Computed values

Formula; Space group; Case; Method; Remark; Defect formation energy [eV]
Cu5Rh2; P-1, #2; V(Cu)^{0} (next to 9 Cu and 3 Rh), 28-atom cell, Cu-rich; HSE06; doubtful: it includes the strain energy of another functional's geometry; 1.31
Ti8N4O; P-4m2, #115; V(Ti)^{0} (next to 3 N and 1 O), 26-atom cell, from the pure elements; PET-OMat-S (machine-learned potential); -; 2.98
Cs2ZnF5; P4/mmm; neutral Cs vacancy, 32-atom cell, from the pure elements; r²SCAN; -; 6.98
RhPoBr; -; neutral Po vacancy in a sheet, 36-atom cell, from the pure elements; TM; doubtful: it includes the strain energy of another functional's geometry; 2.93
ZrTaS4; P2/m, #10; Ta(i)^{0}, 24-atom cell, from the pure elements; r²SCAN+D3(BJ)-ATM+SOC; doubtful: it includes the strain energy of another functional's geometry; -0.29
TaIrAl; P-62m; neutral Ta-on-Al antisite, 27-atom cell, from the pure elements; r²SCAN; -; 1.64
La2Rh4Ge3Si; P-4m2; neutral Ge-on-Si antisite, 40-atom cell, from the pure elements; GGA-PBEsol; -; 0.29
ordered Ge0.2Si0.8; I41/a, #88; V(Si)^{0}, 40-atom cell, Si-rich; vdW-DF3-opt1; doubtful: it includes the strain energy of another functional's geometry; 3.32
ordered MgRh2Sn0.5Ge0.5; P4/mmm, #123; Ge(Mg)^{0} (14-fold site), 32-atom cell, from the pure elements; r²SCAN; -; 1.58
PtSn3S7Te; R3m, #160; V(Sn)^{0}, 24-atom cell, from the pure elements; PET-OMAD-S (machine-learned potential); -; 1.77
Pd4TiZrHfAs4; P1, #1; V(Pd)^{0} (site 4 of 4), 33-atom cell, from the pure elements; r²SCAN+SOC; doubtful: it includes the strain energy of another functional's geometry; 0.92
Ca2NCl; P63/mmc; neutral N vacancy, 32-atom cell, from the pure elements; LDA; doubtful: it includes the strain energy of another functional's geometry; 4.34
SnIr6Sc5; C2/m, #12; B(i)^{0}, 24-atom cell, from the pure elements; MACE-MPA-0 (machine-learned potential); -; 1.50
Ba8Pt5; Amm2; neutral Ba vacancy (9-fold site), 26-atom cell, Pt-rich; PET-MAD-S 1.6 (machine-learned potential); -; 0.47
CuKH2; C2/m, #12; V(H)^{0} (site 1 of 2), 32-atom cell, from the pure elements; r²SCAN; -; 1.40
Ga3ZnAg4Ca2; P-4m2, #115; V(Ag)^{0} (site 3 of 3), 30-atom cell, from the pure elements; GGA-PBEsol; -; 0.63